Calculated properties

r2SCAN+U run on Ni₂MgO₃ [P4/mmm] finished: bulk modulus = 197 GPa
r2SCAN meta-GGA run on Sn₅Pd₆ [C2/c] finished: bulk modulus = 122 GPa
r2SCAN meta-GGA run on Ba3NTe [Pm-3m] finished: bulk modulus = 38 GPa
r2SCAN+rVV10 run on Ba2MgTe3 [Pnma] finished: bulk modulus = 33 GPa
r2SCAN meta-GGA run on Re₄Cr₄Mo₄Si₂₃ [C2] finished: bulk modulus = 225 GPa
r2SCAN meta-GGA run on PtBiTe [P3̄m1] finished: bulk modulus = 41 GPa
r2SCAN+U+rVV10 run on Co₂NaO₄ [P2₁/m] finished: bulk modulus = 104 GPa
r2SCAN meta-GGA run on ZrYKO₄ [P4̄2₁m] finished: bulk modulus = 94 GPa
r2SCAN meta-GGA run on In₂Sc₃Ag₂Li₃O₁₀ [P3̄m1] finished: bulk modulus = 117 GPa
r2SCAN meta-GGA run on Ga₂Pt₄Cr [Pnma] finished: bulk modulus = 201 GPa
DFT (PBEsol) run on CoReB₄ [Pmma] finished: bulk modulus = 312 GPa
DFT (PBEsol) run on Al₂Ac [P6/mmm] finished: bulk modulus = 60 GPa